LDA on r2SCAN+rVV10 geometries run on a free-standing (100) film of 6 cation layers cut from non-polar orthorhombic (Pbcn) ZrO2, indexed on a 5.0 × 5.6 × 5.2 Å cell, in-plane lattice relaxed, with areas as cut, bare (remark: not checked against measurements) finished: energy of the uncleaved crystal above the bulk monoclinic phase (space group P21/c) = 198.1 meV per cation
PBE0-D3(BJ)//ωB97X-D3(BJ) run on the gas-phase dissociation FCN → CF + N, parent molecule: cyanogen fluoride (remark: not checked against measurements) finished: bond dissociation energy D_0 = 7.27 eV
transition-state theory on optB88-vdW//r2SCAN+rVV10 run on amorphous Si3N4 with surface densities of 4.3 NH2 and 4.3 NH per nm², reaction Ru(tmm)(CO)3 → Ru(tmm)(CO)2* + CO (Ru(tmm)(CO)3 = tricarbonyl(trimethylenemethane)ruthenium) at a full inhibitor layer of 1,2,4-triazole (bound by triazole + NH2* → C2H2N3* + NH3; 3.4 per nm²), 1.16 nm² cell, gas at 10 Pa (remark: not checked against measurements; a higher saddle may lie on the way; a product has no bond to the surface, and might desorb; its edge-sharing tetrahedra may be unusually reactive; one patch of a glass that a learned potential made; the slab has a lower form; with estimated vibrations) finished: log10 of the net rate per site in s⁻¹ at 150 °C, for this reaction in the absence of competing ones = -15.0
r2SCAN meta-GGA run on Mg-Zr co-doped wurtzite AlN with 4.17% Mg and 4.17% Zr on the cation sites, stress-free, one quasi-random Al44Mg2Zr2N48 cell finished: open-circuit longitudinal sound velocity along the c axis = 10.48 km s⁻¹
harmonic transition-state theory on rev-vdW-DF2 run on Ta(CO)4* → Ta(CO)3* + CO* on Al-terminated Al3Ta(110) (remark: this method missed its lab check on barriers) finished: base-10 logarithm of the forward reaction rate constant in s⁻¹ at 200 °C = 7.9, base-10 logarithm of the forward reaction rate constant in s⁻¹ at 300 °C = 8.9, base-10 logarithm of the forward reaction rate constant in s⁻¹ at 400 °C = 9.5, log10 kb (s⁻¹ per site, unit coverages) at 300 °C = 9.7
PBEsol with a finer k-mesh on r2SCAN+rVV10 geometries run on (001)-oriented SrRuO3/P4mm-BaTiO3/SrRuO3 heterostructure with RuO2-terminated electrodes under short-circuit boundary conditions, 17 cation planes thick, ending in BaO, cubic perovskite SrRuO3 strained to fit the film, abrupt single-domain model, with Ca in place of all the outermost cations at its top interface, at the bottom electrode (remark: the same calculation in r2SCAN+rVV10 missed its lab check; sensitive to spin; a band edge may be pinned at the Fermi level; a band edge is near the Fermi level in r2SCAN+rVV10, so carriers may spill into the film; includes any change in the interface's bonding) finished: ferroelectric modulation of the electron barrier height (polarisation away from minus towards the electrode) = 0.73 eV
r2SCAN meta-GGA run on ZrO2:(Y,F) in the polar Pca2₁ phase, 6.25% cation-site Y and 3.12% anion-site F, stress-free, one quasi-random Zr30Y2O62F2 cell (remark: not checked against measurements) finished: average ion-clamped dielectric constant ε∞ = 4.91
r2SCAN+SOC + Boltzmann transport run on Cu3Ti-type Cu3Sn, with the a axis shorter than b (remark: the same calculation in r2SCAN missed its lab check) finished: phonon-limited electrical resistivity along a at 373 K = 7.00 μΩ cm, electron-phonon resistivity at 373 K along [010] = 8.10 μΩ cm, phonon-limited electrical resistivity along c at 373 K = 9.01 μΩ cm, direction-averaged phonon-limited resistivity at 373 K = 7.95 μΩ cm
r2SCAN-D4//ωB97X-D3(BJ) run on gas-phase dissociative ionization e⁻ + RuMeF → RuF⁺ + CH3 + 2 e⁻ (remark: not checked against measurements) finished: Eth (thermochemical, 0 K) = 10.71 eV
r2SCAN meta-GGA run on amorphous In-Ga-Zn-O (In:Ga:Zn = 1:3:2), O atom (bonded to 1 Ga and 2 Zn; 3.90 Å from the defect) at an O vacancy holding one H (charge -1; as H on metal; the missing O was bonded to 1 In and 3 Ga; nearest metals Ga at 1.8 Å, Ga at 2.2 Å, In at 2.2 Å, Ga at 2.4 Å and Ga at 3.0 Å) (remark: not checked against measurements; a learned potential made the glass; metals trap two of the electrons, and in HSE06 such forms are almost never as stable as charge +1; includes a lasting rearrangement of the glass; without the cell's charged background, about 0.2 eV higher per unit of positive charge; with the core hole its sign may differ) finished: initial-state contribution to the O 1s binding energy shift from the average over O atoms in the defect-free film = -0.23 eV, initial-state O 1s core-level shift (CLS) from the same atom's binding energy in the pristine structure = 0.03 eV
optB88-vdW//r2SCAN+rVV10 run on clean W(110) surface, reaction Hf(NMe2)4 → Hf(NMe2)3* + NMe2* (Hf(NMe2)4 = tetrakis(dimethylamido)hafnium) at a full inhibitor layer of methanethiol (bound by MeSH → CH3S* + ½ H2; 8.1 per nm²), 1.48 nm² cell (remark: not checked against measurements; from a constrained structure, not a true saddle) finished: ΔETS (vs. separated reactants) = 4.42 eV, reaction barrier from the adsorbed state = 5.36 eV, increase in TS energy caused by the inhibitor, relative to the uninhibited surface, each at its best site = 7.38 eV
ωB97M-V//r2SCAN+rVV10 with a CCSD(T) cluster correction run on Si(100)-(2×1) slab, one OH plus one H per dimer, every OH on the same row side, etch step (*Si)2(*SiH)Si(OH) + H2O(g) + H2O(g) → (*Si)(*SiH)Si(OH)2 + *SiH + H2O(g) (H2O breaking the Si-Si back bond, with a second H2O as the proton's relay), 1.18 nm² cell (remark: not checked against measurements) finished: coadsorption energy of the two molecules before reaction (negative = bound) = -1.20 eV, energy change of reaction, separated reactants to products after desorption = -0.38 eV, energy change from the separated reactants to the products as adsorbed, desorption not included = -0.92 eV